Simulation summary

When AlIr2ZrY (I-4m2) (-1.2% [001] uniaxial strain) is calculated with r2SCAN, the average Poisson strain is 0.504 %.